DFT results

At the DFT-HSE06 level, ZnRhCuSi (F-43m) shows an atomic volume of 12.9 Å³/atom.
According to AM05, CsO2Cl (Cmcm) has an atomic volume of 24.5 Å³/atom.